Computed values

The Ti_Hf–Y_Hf center in monoclinic HfO2 (#14) (ground-state structure at each charge state q) was studied in DFT-HSE06 (remark: the pair may not be bound; not checked against measurements), where its (−/2−) thermodynamic transition level above the valence band edge equals 4.06 eV, its pressure coefficient of the (-1/-2) transition level relative to the valence band maximum equals 21 meV/GPa and its linear pressure coefficient of E_CBM − ε(-1/-2) equals -20 meV/GPa.

Within HISS, Sb on Si's site next to interstitial Si in diamond cubic Si (Fd-3m) (net spin 0 μB at charge +1 and 1 μB at charge 0, in a metastable form at charge +1 and 0) (remark: this method missed its lab check) is found to have a (+/0) thermodynamic transition level above the valence band edge of 1.13 eV and a (+/0) thermodynamic transition level below the conduction band edge of 0.29 eV.

Within dielectric-dependent range-separated hybrid r²SCAN, Al_Se point defect in suspended monolayer InSe (remark: such values missed their lab check) is found to have a (0/−) thermodynamic transition level above the valence band edge of 2.02 eV, a (0/−) thermodynamic transition level below the conduction band edge of 1.16 eV and a (0/-1) transition level referenced to vacuum of -4.93 eV.

Within DD-r²SCAN, the C_O–V_O center in sapphire (Al2O3) (total magnetic moment 0 μB for q = +2 and 1 μB for q = +1, metastable configuration at q = +2) is found to have a (2+/+) thermodynamic transition level above the valence band edge of 3.48 eV and a (2+/+) thermodynamic transition level below the conduction band edge of 6.67 eV.

Within DD-r²SCAN, the F_O–N_O center in rhombohedral LaAlO3 (#167) (ground-state structure at each charge state q) (remark: its two charges lie on unlike sites or axes; not checked against measurements) is found to have a (+/0) thermodynamic transition level above the valence band edge of 2.45 eV.

Within HSEsol, the Ca_Ga–F_O center in beta-Ga2O3 (ground-state structure at each charge state q) (remark: not checked against measurements) is found to have a (+/0) thermodynamic transition level above the valence band edge of 0.40 eV, a pressure coefficient of the (+1/0) transition level relative to the valence band maximum of 11 meV/GPa and a linear pressure coefficient of E_CBM − ε(+1/0) of 34 meV/GPa.

A Cr_Ti center in tetragonal SrTiO3 (M_tot = 2 μ_B at q = 0, M_tot = 3 μ_B at q = -1) was studied in DD-r²SCAN (remark: depends on the cell's size; may include a distortion of the host itself), where its (0/−) thermodynamic transition level above the valence band edge equals 1.36 eV and its (0/−) thermodynamic transition level below the conduction band edge equals 2.39 eV.

Within DFT-HSE06, a Ru_In center in zincblende InP (#216) (ground-state structure at each charge state q) (remark: the spin is unsure) is found to have a (0/−) thermodynamic transition level above the valence band edge of 1.27 eV, a pressure coefficient of the (0/-1) transition level relative to the valence band maximum of 11 meV/GPa and a linear pressure coefficient of E_CBM − ε(0/-1) of 78 meV/GPa.

A Cd_Al center in Ga3AlP4 (#215) (alloy with an ordered atomic arrangement) was studied in DFT-HSE06 (remark: may be too deep; not checked against measurements), where its (0/−) thermodynamic transition level above the valence band edge equals 0.31 eV and its (0/−) thermodynamic transition level below the conduction band edge equals 1.97 eV.

An Ir_Al center in ScAl7N8 (#8) (ordered compound, not a random alloy, Wyckoff site 2a, 4 × N at d_avg = 1.91 Å) was studied in r²SCAN with HSE06 band edges (remark: spin-orbit coupling matters here, and is left out; less sure for a partly filled d or f shell; an unsure finite-size correction; the host's gap may be too narrow), where its (2−/3−) thermodynamic transition level above the valence band edge equals 4.77 eV and its (2−/3−) thermodynamic transition level below the conduction band edge equals 0.58 eV.

A Si_Se center in MgZnSe2 (#115) (alloy with an ordered atomic arrangement) was studied in r²SCAN+rVV10 with HSE06 band edges (remark: the host's gap may be too narrow), where its (2+/0) thermodynamic transition level above the valence band edge equals 0.92 eV, its (2+/0) thermodynamic transition level below the conduction band edge equals 2.02 eV, its (0/−) thermodynamic transition level above the valence band edge equals 1.78 eV and its (0/−) thermodynamic transition level below the conduction band edge equals 1.16 eV.

Within r²SCAN+rVV10 with HSE06 band edges, interstitial Fe in 2H-MoSe2 (P63/mmc) (remark: a lower state may be missing; less sure for a partly filled d or f shell; a charge may not be stable) is found to have a (2+/+) thermodynamic transition level above the valence band edge of 0.21 eV and a (2+/+) thermodynamic transition level below the conduction band edge of 1.18 eV.

Within HSE06 on r²SCAN geometries, an Y-atom interstitial in amorphous SiCN:H film material with hydrogen concentration of 21 at.% (most stable site in each amorphous cell, cell-averaged) (remark: not checked against measurements; the glass is a bond-switching model; the guest binds to a flaw of the glass in some cells) is found to have a (3+/+) thermodynamic transition level above the valence band edge of 1.19 eV and a (+/0) thermodynamic transition level above the valence band edge of 2.82 eV.

Within HISS, a Pd_Zr center in monoclinic ZrO2 (M_tot = 0 μ_B at q = 0, M_tot = 1 μ_B at q = -1) (remark: this method missed its lab check) is found to have a (0/−) thermodynamic transition level above the valence band edge of 2.59 eV and a (0/−) thermodynamic transition level below the conduction band edge of 3.54 eV.

Within G0W0@r²SCAN + r²SCAN relaxation energies, Er incorporated on the B sublattice in cubic BAs (remark: not converged with the cell's size; not checked against measurements; 4f levels left out) is found to have a (2+/+) thermodynamic transition level above the valence band edge of 0.35 eV and a (+/0) thermodynamic transition level above the valence band edge of 0.50 eV.

Within DFT-HSE06, Ge on Ga's site next to a vacancy of Ga in wurtzite GaN (P63mc) (net spin 2 μB at charge 0 and 1 μB at charge -1) is found to have a (0/−) thermodynamic transition level above the valence band edge of 1.46 eV and a (0/−) thermodynamic transition level below the conduction band edge of 1.75 eV.

The V_Si–H_i center in 4H-SiC (at a cubic (k) Si lattice site, total spin moment 1 μB in the -2 charge state and 0 μB in the -3 charge state) was studied in DFT-HSE06, where its (2−/3−) thermodynamic transition level above the valence band edge equals 2.60 eV and its (2−/3−) thermodynamic transition level below the conduction band edge equals 0.54 eV.

Within HISS, an O_i center in tetragonal rutile SnO2 (M_tot = 1 μ_B at q = +1, M_tot = 0 μ_B at q = 0) (remark: this method missed its lab check) is found to have a (+/0) thermodynamic transition level above the valence band edge of 1.54 eV and a (+/0) thermodynamic transition level below the conduction band edge of 2.51 eV.

Within DD-r²SCAN, the V_Si–H_i center in α-quartz SiO2 (#154) (m = 1 μB (q = 0) and 0 μB (q = -1), metastable geometry for q = 0 and -1) is found to have a (0/−) thermodynamic transition level above the valence band edge of 4.86 eV and a (0/−) thermodynamic transition level below the conduction band edge of 5.72 eV.

Within DD-r²SCAN, the In_Zn–V_Zn center in wurtzite ZnO (M_tot = 2 μ_B at q = +1, M_tot = 1 μ_B at q = 0) is found to have a (+/0) thermodynamic transition level above the valence band edge of 0.96 eV and a (+/0) thermodynamic transition level below the conduction band edge of 2.39 eV.

Within r²SCAN+rVV10 with HSE06 band edges, Sc on As's site in monoclinic As2Se3 (P21/c) (on the 4e site with 3 Se neighbours at a mean 2.42 Å) (remark: less sure for a partly filled d or f shell; a charge may not be stable) is found to have a (2+/0) thermodynamic transition level above the valence band edge of 0.18 eV and a (2+/0) thermodynamic transition level below the conduction band edge of 1.81 eV.

an extra Co atom in amorphous SiO2 of ordinary density, built by bond switching (mean over cells' lowest sites) was studied in DD-PBE0 on r²SCAN geometries (remark: not checked against measurements; the glass is a bond-switching model; charge or spin leaves the guest in some cells; inside a band), where its (3+/2+) thermodynamic transition level above the valence band edge equals -0.24 eV.

Sn on S's site in Zn4SeS3 (P-43m) (an ordered alloy) was studied in DD-RSH-CAM, where its (0/−) thermodynamic transition level above the valence band edge equals 2.67 eV, its (0/−) thermodynamic transition level below the conduction band edge equals 1.04 eV, its (−/2−) thermodynamic transition level above the valence band edge equals 3.28 eV and its (−/2−) thermodynamic transition level below the conduction band edge equals 0.43 eV.

Within DD-r²SCAN, the N_O–V_O center in zircon-type HfSiO4 (ground-state structure at each charge state q) (remark: its two charges lie on unlike sites or axes; not checked against measurements) is found to have a (2+/+) thermodynamic transition level above the valence band edge of 2.77 eV, a pressure coefficient of the (+2/+1) transition level relative to the valence band maximum of -13 meV/GPa and a linear pressure coefficient of E_CBM − ε(+2/+1) of 37 meV/GPa.